Simulation summary

* ordered Ga₀.₆Al₀.₄Bi (space group I4̄m2, No. 119): PBEsol (remark: without LO-TO splitting) highest zone-center phonon 294 cm⁻¹
* Ba2CoSbO6 (space group Fm-3m): r²SCAN-L (remark: not the ground state) formation energy -2.10 eV per atom
* ytterbium oxychloride (space group R3̄m, No. 166), at 6 gigapascals: r²SCAN+D3(BJ) density of states within about 0.2 eV of the Fermi level 3.103 states/eV per atom
* ScZrS (space group P4/nmm): PBEsol lowest optical phonon at the zone centre (negative if imaginary) 87.67 cm⁻¹